Simulation summary

α-sodium antimony disulfide, (001) surface, top layer NaSbS₂, then NaSbS₂, from the bulk band edges | hybrid DFT (HSE06) | EA: 3.4 eV
monoclinic CdCu₂GeSe₂S₂ (space group C2, #5), (001) surface, top layer half a plane of Cd, then Se, from the bulk band edges | hybrid DFT (HSE06) | EA: 4.2 eV
Ga3Al2P3S3 (space group Pmm2), (010) surface, ending in S over Al, from the bulk band edges | hybrid DFT (HSE06) | EA: 4.4 eV
alpha-GeTe (space group R3m), (11-20) surface, ending in half a plane of GeTe over GeTe, from the bulk band edges | hybrid DFT (HSE06) | EA: 3.9 eV [experimental value: GeTe (R3m): electron affinity 4.2 eV (2e+20 carriers per cm³, from Al-Al2O3-GeTe junction, tunnelling)]
orthorhombic Ni₄ZnO₅ (space group Immm, #71), (105) surface, top layer Ni4ZnO5, then Ni4ZnO5, from the bulk band edges | hybrid DFT (HSE06) | EA: 1.8 eV
double perovskite NbCoSr₂O₆ (space group Fm-3m, #225), (111) surface, top layer half a plane of Co, then SrO₃, from the bulk band edges | hybrid DFT (HSE06) | EA: 2.1 eV
CaVO3 (space group P-1), (001) surface, ending in Ca over 3 O, from the bulk band edges | r²SCAN+U | EA: 1.6 eV
orthorhombic C₁₀H₈N₆Se₂Zn (space group Cmce, #64), (130) surface, top layer H, then HSe, C₂H (out of C₄H₂N), N, C, C₂HN (out of C₄H₂N), H, N, Zn, N and HSe, from the bulk band edges | hybrid DFT (HSE06) | EA: 3.5 eV
SmMoO4F (space group P21/c), (010) surface, ending in O over O, from the bulk band edges | DFT (r2SCAN) (remark: 4f levels left out) | EA: 4.9 eV
tetragonal Ga₂ZnSiAs₄ (space group I-42m, #121), (101) surface, top layer half a plane of Zn, then As, from the bulk band edges | hybrid DFT (HSE06) | EA: 3.4 eV
Ca2(O2)F2 (space group C2/m), (110) surface, ending in F over Ca, from the bulk band edges | hybrid DFT (HSE06) | EA: 1.6 eV
orthorhombic YOF (yttrium oxyfluoride) (space group Pnma, #62), (101) surface, top layer Y, then F, from the bulk band edges | hybrid DFT (HSE06) | EA: 0.1 eV
trigonal SnB₂O₃F₂ (space group P31m, #157), (10-10) surface, top layer half a plane of SnO, then BF, from the bulk band edges | DFT (r2SCAN) | EA: 1.7 eV
orthorhombic Ta₂MgN₄ (space group Cmcm, #63), (100) surface, top layer 0.5 N (out of Ta2MgN4), then MgTa2N3.5 (out of Ta2MgN4) and Ta2MgN4, from the bulk band edges | DFT (r2SCAN) | EA: 5.5 eV
monoclinic V₂O₅ (vanadium pentoxide) (space group C2/m, #12), (311) surface, top layer O, then V and O, from the bulk band edges | hybrid DFT (HSE06) | EA: 6.1 eV [experimental value: V2O5 (Pmmn): electron affinity 6.46 eV]
Cu2SiS3 (space group Cmc21), (110) surface, ending in CuSiS2 over Cu2S2, from the bulk band edges | DFT (r2SCAN) | EA: 3.8 eV
monoclinic SbS₂ (space group C2/m, #12), (001) surface, top layer Sb, then S, from the bulk band edges | r²SCAN+rVV10 | EA: 4.0 eV
triclinic CuY₃O₆ (space group P-1, #2), (110) surface, top layer O, then O and Y, from the bulk band edges | hybrid DFT (HSE06) | EA: 4.4 eV
monoclinic BiS₂ (bismuth disulfide) (space group P2₁, #4), (101) surface, top layer S, then Bi, from the bulk band edges | hybrid DFT (HSE06) | EA: 4.1 eV
BaSO4 (space group Pnma), (101) surface, ending in Ba over 2 O, from the bulk band edges | DFT (r2SCAN) | EA: -1.2 eV
trigonal BaBPO₅ (barium borophosphate) (space group P3₁21, #152), (10-10) surface, top layer half a plane of O, then half a plane of O and BaP, from the bulk band edges | hybrid DFT (HSE06) | EA: 0.5 eV
orthorhombic CaTaO₂N (calcium tantalum oxynitride) (space group Pmc2₁, #26), (100) surface, top layer CaO, then N, from the bulk band edges | DFT (r2SCAN) | EA: 1.0 eV
trigonal tellurium, (11-20) surface, top layer 2 Te, then Te, from the bulk band edges | r²SCAN+rVV10 | EA: 4.3 eV [experimental value: Te (P3121): electron affinity 4.6 eV]
monoclinic LiAlCl₄ (lithium tetrachloroaluminate) (space group P2₁/c, #14), (001) surface, top layer 2 Cl, then Li, from the bulk band edges | DFT (r2SCAN) | EA: 1.9 eV
CaBiO3 (space group R3), (10-17) surface, ending in CaO over O, from the bulk band edges | hybrid DFT (HSE06) | EA: 4.4 eV
orthorhombic CuAg₂F₄ (space group Cmmm, #65), (201) surface, top layer F, then Ag₂CuF₂, from the bulk band edges | DFT (r2SCAN) | EA: 4.9 eV
tetragonal MgCu₂O₄ (space group I4₁/a, #88), (211) surface, top layer O, then O and MgO, from the bulk band edges | hybrid DFT (HSE06) | EA: 5.7 eV
monoclinic K₂Zn₃Se₄O₁₂ (space group C2/c, #15), (100) surface, top layer K, then Se, from the bulk band edges | hybrid DFT (HSE06) | EA: 0.5 eV
C-type gadolinium oxide, (110) surface, top layer Gd₄O₆, then GdO₂, from the bulk band edges | DFT (r2SCAN) | EA: 0.8 eV [experimental value: Gd2O3 (Ia-3): electron affinity 2.5 eV]
rhombohedral ScAlB₂O₆ (space group R-3, #148), (01-12) surface, top layer BO, then 2 O, from the bulk band edges | DFT (r2SCAN) | EA: 3.5 eV
orthorhombic sodium amide, (111) surface, top layer H, then H and N, from the bulk band edges | hybrid DFT (HSE06) | EA: 1.7 eV
zinc blende magnesium selenide (space group F-43m, #216), (211) surface, top layer half a plane of MgSe, then MgSe, from the bulk band edges | hybrid DFT (HSE06) | EA: 3.8 eV